Calculated properties

Q: What does WC give for PbSiGeC in R3m?
A: The DOS(E_F) is 0.092 states/eV per atom.

Task: estimate the rVV10 result for Mo3S4Se2 in P-3m1.
Answer: DOS(E_F) 0.459 states/eV per atom

Task: estimate the PBE result for InPtLaSi2 in Pmm2.
Answer: DOS(E_F) 0.376 states/eV per atom

Q: What does GFN1-xTB (tight binding) give for Si2GeC in P63mc (biaxially strained by +4.5% in the (0001) plane, cell otherwise fixed)?
A: The DOS(E_F) is 0.049 states/eV per atom, the strain energy per atom is 46.13 meV atom⁻¹ and the average in-plane stress (σ_xx + σ_yy)/2 (tensile > 0) is 8.585 GPa.

Q: What does LDA give for FeTe2 in P-3m1 (remark: not the ground state)?
A: The DOS(E_F) is 1.223 states/eV per atom, the ⟨v_F⟩ is 2.250 10⁵ m/s, the spin polarisation in the vicinity of the Fermi level is -71.69 %, the largest atomic spin magnetic moment is 1.433 μB and the E − E(Pnnm) is 133.4 meV atom⁻¹.

Q: What does PBEsol give for tantalum disilicide (TaSi2) in Fm-3m?
A: The DOS(E_F) is 0.814 states/eV per atom, the ⟨v_F⟩ is 5.460 10⁵ m/s and the E − E(Fddd) is 940.0 meV atom⁻¹.

Q: What does LDA give for MnNb in Cmmm?
A: The DOS(E_F) is 1.221 states/eV per atom, the ⟨v_F⟩ is 3.568 10⁵ m/s, the spin polarisation in the vicinity of the Fermi level is 31.52 % and the largest atomic spin magnetic moment is 0.472 μB.

Task: estimate the PBE result for NiPdPt2Si4 in Pm.
Answer: DOS(E_F) 0.265 states/eV per atom

Task: estimate the vdW-DF-cx result for ZnSiPAs in R3m.
Answer: DOS(E_F) 0.266 states/eV per atom and ⟨v_F⟩ 4.372 10⁵ m/s

Q: What does AM05 give for ScNbC2 in R-3m (+0.5% biaxial strain in the (0001) plane)?
A: The DOS(E_F) is 0.164 states/eV per atom and the ⟨v_F⟩ is 5.314 10⁵ m/s.

Q: What does SCAN give for CdGeS2 in I4/mcm?
A: The DOS(E_F) is 0.345 states/eV per atom.

Q: What does revPBE give for Mo3Ti3SiGe2 in P-62m?
A: The DOS(E_F) is 0.873 states/eV per atom.

Task: estimate the LAK result for Zr3HfN4 in P4/mmm.
Answer: DOS(E_F) 0.303 states/eV per atom

Task: estimate the PW91 result for Ni4N in Pm-3m.
Answer: DOS(E_F) 1.590 states/eV per atom

Task: estimate the PBE result for CSi7 in Pm.
Answer: DOS(E_F) 0.072 states/eV per atom, VRH shear modulus G 67.33 GPa and modulus of elasticity (Hill average) 164.8 GPa

Task: estimate the PBEsol result for titanium digermanide (TiGe2) in Immm.
Answer: DOS(E_F) 0.570 states/eV per atom and ⟨v_F⟩ 5.852 10⁵ m/s

Q: What does PBEsol give for Ti2S3O in Amm2 (uniaxial strain ε = +0.8% along [010])?
A: The DOS(E_F) is 0.073 states/eV per atom, the strain energy per atom is 0.571 meV atom⁻¹ and the uniaxial tensile stress (negative in compression) is 1.604 GPa.

Task: estimate the r2SCAN result for NiCoPt2Si4 in Pm (in the Pt2PdNiSi4 lattice).
Answer: DOS(E_F) 0.300 states/eV per atom

Q: What does PW91 give for HfMo3N4 in P4/mmm?
A: The DOS(E_F) is 0.670 states/eV per atom.

Q: What does LDA give for ScGe2InTe5 in P3m1?
A: The DOS(E_F) is 0.147 states/eV per atom.

Q: What does BLYP give for fcc platinum ((111) biaxial strain, ε = +2.4%)?
A: The DOS(E_F) is 2.090 states/eV per atom, the ⟨v_F⟩ is 3.673 10⁵ m/s, the strain energy per atom is 9.441 meV atom⁻¹ and the average in-plane stress (σ_xx + σ_yy)/2 (tensile > 0) is 3.789 GPa.

Task: estimate the revTPSS result for PtNi4Zn5 in C2/m (+3% uniaxial strain along [100]) (remark: doubtful).
Answer: DOS(E_F) 0.319 states/eV per atom

Task: estimate the LDA result for CdI2-type zirconium ditelluride.
Answer: DOS(E_F) 0.363 states/eV per atom and ⟨v_F⟩ 5.360 10⁵ m/s

Q: What does PBEsol give for TlBPAs in R3m (-1% biaxial strain in the (11-20) plane)?
A: The DOS(E_F) is 0.141 states/eV per atom, the strain energy per atom is 1.707 meV atom⁻¹ and the average in-plane stress (σ_xx + σ_yy)/2 (tensile > 0) is -1.458 GPa.

Task: estimate the r2SCAN result for AlGaNSb in P3m1.
Answer: DOS(E_F) 0.314 states/eV per atom

Q: What does RPBE give for Mo2IrCu in Pmm2 (at 8 GPa)?
A: The DOS(E_F) is 0.698 states/eV per atom and the ⟨v_F⟩ is 3.998 10⁵ m/s.

Task: estimate the LDA result for PbAlSiH in P3m1 (on the lattice of BaAlSiH).
Answer: DOS(E_F) 0.178 states/eV per atom and ⟨v_F⟩ 5.094 10⁵ m/s

Q: What does PBE give for PbSiGe2 in P3m1 (on the lattice of SnSiGe2)?
A: The DOS(E_F) is 0.216 states/eV per atom and the ⟨v_F⟩ is 3.902 10⁵ m/s.

Q: What does r2SCAN give for a 2D form of CdSiS3?
A: The DOS(E_F) is 0.315 states/eV per atom.

Task: estimate the LDA result for HfCl3 in R-3.
Answer: DOS(E_F) 0.745 states/eV per atom

Q: What does PBE+rVV10L give for NiAlNb2 in Pmm2 (under 8 GPa pressure)?
A: The DOS(E_F) is 0.947 states/eV per atom and the ⟨v_F⟩ is 2.608 10⁵ m/s.

Task: estimate the r2SCAN result for NiZnGa2 in P-3m1 (at 6 GPa).
Answer: DOS(E_F) 0.446 states/eV per atom and ⟨v_F⟩ 8.780 10⁵ m/s